Y4B (space group P2_1/m) was studied in r²SCAN (remark: the magnetic order is undecided), where its maximum atomic magnetic moment μ_max equals 0.42 Bohr magnetons, its μ0M equals 0.12 T, its modulus of the electron spin polarization P(EF) equals 13 % and its energy of the lowest non-ferromagnetic order relative to the ferromagnetic state equals 1 meV per magnetic atom.

Within r²SCAN+U, Ni9Al17O34 (space group C2/m) (remark: the magnetic order is undecided) is found to have a maximum atomic magnetic moment μ_max of 1.66 Bohr magnetons, a μ0M of 0.02 T and an energy of the lowest non-ferromagnetic order relative to the ferromagnetic state of -51 meV per magnetic atom.

Sc3ZrN4 (space group P6_3/mmc) was studied in r²SCAN, where its maximum atomic magnetic moment μ_max equals 0.21 Bohr magnetons, its μ0M equals 0.00 T, its modulus of the electron spin polarization P(EF) equals 0.00 % and its energy of the lowest non-ferromagnetic order relative to the ferromagnetic state equals -7 meV per magnetic atom.

Within r²SCAN, Y2Fe3Si4 (space group Cmcm) is found to have a maximum atomic magnetic moment μ_max of 2.63 Bohr magnetons and an energy of the lowest non-ferromagnetic order relative to the ferromagnetic state of -43.9 meV per magnetic atom.